Calculated properties

In2PAs (Pmn21, #31), (110) face, film thickness 8.2 Å
functional: rev-vdW-DF2
E_vac − E_VBM: 4.99 eV

AlY (Pm-3m, #221), (110) face, film thickness 10.1 Å
functional: r²SCAN+rVV10
density of electronic states g(E) within roughly 0.2 eV on either side of the Fermi level: 0.544 states/eV per atom

Zr6Ba2O13 (C2/m, #12)
functional: DFT (PBEsol)
density of electronic states g(E) within roughly 0.4 eV on either side of the Fermi level: 0.182 states/eV per atom

FeSi-type AlPd, Zn-on-Pd substitution, 1 out of 16
functional: PET-OMat-S (machine-learned potential)
substitutional energy: 1.66 eV

Ag6Au8Pt (R-3, #148)
functional: EAM (force field)
average volume per atom: 17.1 A^3/atom

Ni3ZrGe2 (P63/mmc, #194), (10-10) face, film thickness 10.3 Å
functional: DFT (PBEsol)
density of electronic states g(E) within roughly 0.2 eV on either side of the Fermi level: 0.738 states/eV per atom

TaZr3Y3N8 (R-3m, #166), neutral Ta antisite on the Zr site, 30-atom cell, chemical potentials of the pure elements
functional: DFT (PBEsol)
formation energy: 1.37 eV

Sn6V6Y (P6/mmm, #191), In-on-Sn substitution (6-fold site), x_In = 16.7%
functional: DFT (r2SCAN)
density of electronic states g(E) within roughly 0.4 eV on either side of the Fermi level: 0.635 states/eV per atom

MoWSTe3 (P3m1, #156), neutral S antisite on the Te site (site 6 of 6), 48-atom cell, chemical potentials of the pure elements
functional: DFT (r2SCAN)
remark: doubtful: it includes the strain energy of another functional's geometry
formation energy: -1.18 eV

InCu4Mg (F-43m, #216), Al-on-In substitution, 1 out of 4
functional: SG4
density of electronic states g(E) within roughly 0.4 eV on either side of the Fermi level: 0.399 states/eV per atom

Bi4Te2S (C2/m, #12)
functional: r²SCAN+D3(BJ)
average volume per atom: 32.7 A^3/atom

RhPt3Pd3 (R-3)
functional: DFT (PBEsol)
c33: 384.8 GPa
c44: 69.78 GPa
Poisson's ratio (Hill): 0.361
speed of sound (longitudinal, polycrystalline): 4.657 km/s
shear sound speed (polycrystalline): 2.173 km/s
Θ_D (elastic): 298.1 K

Al2In5Sb7 (Cm, #8), Ga-on-In substitution (site 1 of 5), 1 out of 15
functional: PET-OMat-S (machine-learned potential)
substitutional energy: -0.04 eV

VLiSe2 (R3m, #160), (11-20) face, film thickness 10.1 Å
functional: SCAN+rVV10
remark: doubtful: it includes the strain energy of another functional's geometry
γ_surf: 0.85 J/m2

Fe3CrNb2 (P63/mmc, #194), (10-10) face, film thickness 4.2 Å
functional: DFT (r2SCAN)
remark: doubtful
electron work function: 4.12 eV

SnAu9 (C2/m, #12), (010) face, film thickness 6.2 Å
functional: hybrid DFT (HSE06)
electron work function: 4.83 eV

GeSi5 (P-6m2, #187), neutral Si vacancy (site 2 of 5), Ge-rich environment, 48 atoms per supercell
functional: mBEEF
remark: doubtful: it includes the strain energy of another functional's geometry
formation energy: 3.01 eV

SnCoCu2Se4 (I-42m, #121), Pb-on-Cu substitution, 1 out of 8
functional: DFT (r2SCAN)
substitutional energy: 1.08 eV

ZnCd2MgSe4 (P3m1, #156), (11-20) face, film thickness 6.3 Å
functional: hybrid DFT (HSE06)
E_vac − E_CBM: 3.53 eV

Zn5PtLa6 (Cmmm, #65)
functional: DFT (PBEsol)
density of electronic states g(E) within roughly 0.4 eV on either side of the Fermi level: 0.857 states/eV per atom
shear modulus (VRH average): 22.98 GPa
isotropic Young's modulus in the Voigt–Reuss–Hill (VRH) scheme: 60.98 GPa
Poisson's ratio (Hill): 0.327
speed of sound (longitudinal, polycrystalline): 3.442 km/s
shear sound speed (polycrystalline): 1.745 km/s

Y2ZrRh3 (P-3m1), (10-10) surface, 12.2 Å film
functional: MS-B86bl
density of electronic states g(E) within roughly 0.2 eV on either side of the Fermi level: 0.584 states/eV per atom

Ni8Pt4CoMn (P-1, #2)
functional: PBEsol+DMFT
largest long-lived d-shell local moment in the paramagnetic state: 3.697 Bohr magnetons
max. d-shell μ_inst: 3.838 Bohr magnetons

La7Sr (Immm, #71)
functional: DFT (PBEsol)
Θ_D (elastic): 148.6 K

GaNi4Ta (C2/m, #12), (100) face, film thickness 8.5 Å
functional: hybrid DFT (HSE06)
remark: doubtful: it includes the strain energy of another functional's geometry
γ_surf: 1.94 J/m2